Crystal; Space group; System; Functional; Remark; Result
alpha-aluminum(III) oxide; R-3c; carbon-lanthanum pair (C_{Al}–La_{Al}), lowest-energy configuration for each charge state; DFT-HSE06; "the supercell may bias an open shell's anisotropy; not checked against measurements"; "(+2/+1) charge transition level above the VBM at -1.5% hydrostatic volume change 1.148 eV; (+2/+1) charge transition level above the VBM at +1.5% hydrostatic volume change 1.117 eV; (+2/+1) charge transition level above the VBM at -2% biaxial strain in the (001) plane 1.210 eV; (+2/+1) charge transition level above the VBM at +2% biaxial strain in the (001) plane 0.858 eV; defect level E(+2/+1) − E_v in the most stable orientation, uniaxially stressed along [100] to -1% strain 1.181 eV; defect level E(+2/+1) − E_v in the most stable orientation, uniaxially stressed along [100] to +1% strain 1.081 eV"
C; Fd-3m; Mg on C's site next to a vacancy of C, in its lowest form at each charge; DFT-HSE06; the spin is unsure; "(-1/-2) charge transition level above the VBM at -1.5% hydrostatic volume change 3.131 eV; (-1/-2) charge transition level above the VBM at +1.5% hydrostatic volume change 3.109 eV; (-1/-2) transition level above the valence band maximum under -2% biaxial (001) in-plane strain, for the lowest-energy orientation 3.192 eV; (-1/-2) transition level above the valence band maximum under +2% biaxial (001) in-plane strain, for the lowest-energy orientation 3.003 eV; defect level E(-1/-2) − E_v in the most stable orientation, uniaxially stressed along [110] to -1% strain 3.048 eV; defect level E(-1/-2) − E_v in the most stable orientation, uniaxially stressed along [110] to +1% strain 3.092 eV"
cassiterite (tin(IV) oxide); -; mercury on the tin site (Hg_{Sn}), lowest-energy configuration for each charge state; DFT-HSE06; "the supercell may bias an open shell's anisotropy; not checked against measurements"; "(0/-1) charge transition level above the VBM at -1.5% hydrostatic volume change 1.668 eV; (0/-1) charge transition level above the VBM at +1.5% hydrostatic volume change 1.545 eV; (0/-1) charge transition level above the VBM at -2% biaxial strain in the (001) plane 1.650 eV; Fermi level above E_V at which the stable charge state changes between 0 and -1, at -1% strain under uniaxial stress along [100] 1.616 eV; Fermi level above E_V at which the stable charge state changes between 0 and -1, at +1% strain under uniaxial stress along [100] 1.602 eV"
wurtzite BeO; P63mc; F on O's site next to a vacancy of O, in its lowest form at each charge; DFT-HSE06; "its two charges lie on unlike sites or axes; not checked against measurements"; "(+1/0) charge transition level above the VBM at -1.5% hydrostatic volume change 7.151 eV; (+1/0) charge transition level above the VBM at +1.5% hydrostatic volume change 7.088 eV; (+1/0) charge transition level above the VBM at +2% biaxial strain in the (001) plane 6.878 eV; defect level E(+1/0) − E_v in the most stable orientation, uniaxially stressed along [100] to -1% strain 7.090 eV; defect level E(+1/0) − E_v in the most stable orientation, uniaxially stressed along [100] to +1% strain 7.033 eV"
monoclinic hafnium(IV) oxide; -; indium-magnesium pair (In_{Hf}–Mg_{Hf}), lowest-energy configuration for each charge state; DFT-HSE06; "the pair may not be bound; its two charges lie on unlike sites or axes; not checked against measurements"; "(-1/-3) charge transition level above the VBM at -1.5% hydrostatic volume change 1.797 eV; (-1/-3) charge transition level above the VBM at +1.5% hydrostatic volume change 1.719 eV; (-1/-3) charge transition level above the VBM at -2% biaxial strain in the (001) plane 1.880 eV; (-1/-3) charge transition level above the VBM at +2% biaxial strain in the (001) plane 1.685 eV; Fermi level above E_V at which the stable charge state changes between -1 and -3, at -1% strain under uniaxial stress along [100] 1.791 eV; Fermi level above E_V at which the stable charge state changes between -1 and -3, at +1% strain under uniaxial stress along [100] 1.722 eV"
diamond cubic elemental silicon; -; selenium-tin pair (Se_{Si}–Sn_{Si}), lowest-energy configuration for each charge state; DFT-HSE06; -; "(+1/0) charge transition level above the VBM at -1.5% hydrostatic volume change 0.917 eV; (+1/0) charge transition level above the VBM at +1.5% hydrostatic volume change 0.945 eV; (+1/0) transition level above the valence band maximum under -2% biaxial (001) in-plane strain, for the lowest-energy orientation 0.783 eV; (+1/0) transition level above the valence band maximum under +2% biaxial (001) in-plane strain, for the lowest-energy orientation 0.752 eV; defect level E(+1/0) − E_v in the most stable orientation, uniaxially stressed along [110] to -1% strain 0.843 eV; defect level E(+1/0) − E_v in the most stable orientation, uniaxially stressed along [110] to +1% strain 0.884 eV"
zincblende gallium monophosphide; F-43m; magnesium-vacancy pair (Mg_{Ga}–V_{Ga}), lowest-energy configuration for each charge state; DFT-HSE06; "the pair may not be bound; not checked against measurements"; "(-3/-4) charge transition level above the VBM at -1.5% hydrostatic volume change 1.727 eV; (-3/-4) charge transition level above the VBM at +1.5% hydrostatic volume change 1.698 eV; (-3/-4) transition level above the valence band maximum under -2% biaxial (001) in-plane strain, for the lowest-energy orientation 1.772 eV; (-3/-4) transition level above the valence band maximum under +2% biaxial (001) in-plane strain, for the lowest-energy orientation 1.585 eV; defect level E(-3/-4) − E_v in the most stable orientation, uniaxially stressed along [110] to -1% strain 1.727 eV; defect level E(-3/-4) − E_v in the most stable orientation, uniaxially stressed along [110] to +1% strain 1.679 eV"
zincblende zinc monosulfide; F-43m; silver-sodium pair (Ag_{Zn}–Na_{Zn}), lowest-energy configuration for each charge state; DFT-HSE06; not checked against measurements; "(0/-1) charge transition level above the VBM at -1.5% hydrostatic volume change 0.828 eV; (0/-1) charge transition level above the VBM at +1.5% hydrostatic volume change 0.878 eV; (0/-1) transition level above the valence band maximum under -2% biaxial (001) in-plane strain, for the lowest-energy orientation 0.872 eV; (0/-1) transition level above the valence band maximum under +2% biaxial (001) in-plane strain, for the lowest-energy orientation 0.821 eV; defect level E(0/-1) − E_v in the most stable orientation, uniaxially stressed along [110] to -1% strain 0.843 eV; defect level E(0/-1) − E_v in the most stable orientation, uniaxially stressed along [110] to +1% strain 0.851 eV"